Calculated properties

r2SCAN predicts that a (111)-oriented Co3Pt surface [No. 221] has a surface energy σ of 2.06 J m-2.